We ran r²SCAN on PbZn2SnS4 (Pmmm) and found that its V/N is 21.0 Å3/atom.

We ran LDA on SbP₃ (R3) and found that its V/N is 21.0 Å3/atom.

When Zr₆AlGaN₂ (Amm2) is calculated with GGA-PBEsol, the V/N is 16.9 Å3/atom.

We ran PET-MAD-S 1.6 (machine-learned potential) on Ti4ZrC4 (I4/m) and found that its V/N is 12.0 Å3/atom.

We ran LDA on KAsN₂ (Fd-3m) and found that its V/N is 16.4 Å3/atom.

When Au₅Ni₄ (C2/m) is calculated with EAM (force field), the V/N is 14.5 Å3/atom.

When Sc₅Ag₄Zn (P4/mmm) (-3% uniaxial strain along [110]) is calculated with HSE06, the V/N is 19.7 Å3/atom.

We ran vdW-DF-C09 on Ga₂TaBiO₈ (Cmmm) (at 6 GPa) and found that its V/N is 11.3 Å3/atom.